Calculated properties

## delafossite YCuO₂ (space group R-3m, No. 166)
r²SCAN results
calculated minimum direct band gap: 2.95 eV